{"formula": "tetragonal Pb2GaSbO6", "sg": "P4/mmm, No. 123", "case": "+1% isotropic strain within the (100) plane", "xc": "PBE0@PBE", "calculated minimum direct energy gap [eV]": 2.412}
{"formula": "rock-salt AgCl", "sg": "Fm-3m, No. 225", "expt.": "smallest direct gap 5.15 eV (single crystal, direct transition at zone centre)", "xc": "revPBE", "calculated minimum direct energy gap [eV]": 2.849}